Computed values

r2SCAN+rVV10 predicts that NbV2Se6 (C2/m) has a formation enthalpy of -0.89 eV atom⁻¹.
r2SCAN meta-GGA predicts that Cu2PtGa (F-43m) has an ε1 at 633 nm of -7.1 and an imaginary dielectric function ε2(633 nm) of 6.1.